| compound | symmetry | method | electron mass in the lightest direction [mₑ] | electron mass in the heaviest direction [mₑ] | electrons' distance to the next band at their edge [eV] | electrons' least distance to the next band, among the states near their edge [eV] | distance from the electrons' edge to the other spin's [eV] | hole mass in the lightest direction [mₑ] |
|---|---|---|---|---|---|---|---|---|
| Ruddlesden-Popper barium orthostannate | I4/mmm | DFT-r2SCAN | 0.40 | 0.43 | 1.35 | 1.11 | 0.00 | 1.66 |